DFT results

r²SCAN+rVV10 predicts that AlMe2Cl adsorbed on GaN(0001), with OH on three in four of the top Ga atoms and H2O on the rest (coverage 0.95 per nm², intact) (remark: not checked against measurements; the slab has an unscreened polarization field; counts from the monomer, though the vapour can be largely dimers; the surface is metastable, as it has a lower form) has a ΔE_ads (negative means binding) of -1.75 eV.
rev-vdW-DF2 predicts that CH3NC(CH3)NCH2 adsorbed on the Ru (10-15) facet (remark: this method missed its lab check) has a binding energy to the surface (negative if bound) of -3.74 eV and a formation energy referenced to gas-phase CH4, NH3 and H2 of 2.40 eV.